DFT results

| Formula | Symmetry | System | Theory | Result | expt. |
|---|---|---|---|---|---|
| monoclinic SrTi(PO₄)₂ | No. 15 | - | r²SCAN | magnetic moment 0.00 μB per atom | - |
| Cs₂SnI₆ double perovskite | - | - | r2SCAN+rVV10 | hole mass in the heaviest direction 1.16 mₑ; holes' distance to the next band at their edge 0.00 eV; electrons' least distance to the next band, among the states near their edge 4.03 eV; holes' least distance to the next band, among the states near their edge 0.00 eV; greatest mass of either carrier in any direction 1.16 mₑ | - |
| MoO3 | Pm-3m | gap: HSE06, wavelength: 589, thickness: 500 | r2SCAN with independent particles and HSE06's gap | electronic permittivity by independent particles 9.70 | MoO3 (Pnma): electronic permittivity 5.7 |
| orthorhombic KZrSnF₇ | No. 63 | - | r2SCAN+rVV10 | magnetic moment 0.00 μB per atom | - |